a free-standing (001) film of 4 cation layers cut from polar orthorhombic (Pca21) HfO2, polar axis c, 1×2 cell, with 1 × (O²⁻ added on the positive face and O²⁻ taken off on the negative face) per 52 Å² cell by LDA on r2SCAN+rVV10 geometries (remark: not checked against measurements; it may have no barrier to the lower form; rough, as the bare film leaves this phase; only metastable) => energy change from the bare film (per pair of charges put on the faces, negative if favorable) 1.117 eV
free-standing Hf$_{0.5}$Zr$_{0.5}$O$_2$ slab (parent phase: antipolar orthorhombic Pbca, orientation: (001), cation layers: 6), indices based on a 10.0 × 5.2 × 5.1 Å unit cell, alternating Hf/Zr layers, 2 NH substituted for O per 53 Å² on each side by LDA on r2SCAN+rVV10 geometries (remark: not checked against measurements; the bare film is only metastable) => energy change from the bare film (per O replaced by NH, taking up NH3 and giving off H2O, negative if favorable) 0.946 eV